Simulation summary

We ran DFT-PBEsol on InBiTeSe (R-3m) (2 + 2 superlattice) and found that its energy of formation is -0.30 eV per atom.

We ran DFT-HSE06 on GaPO₄ (No. 82) and found that its energy of formation is -2.31 eV per atom. Experiment gives GaPO4 (trigonal, P3121) a formation enthalpy of -1413 kJ/mol.

We ran DFT-HSE06 on GeS₂ (No. 122) and found that its energy of formation is -0.37 eV per atom. Experiment gives GeS2 (phase not stated) a formation enthalpy of -125.4 kJ/mol (298 K).

We ran mBEEF on CuHg₂BS₄ (No. 82) and found that its energy of formation is -0.25 eV per atom.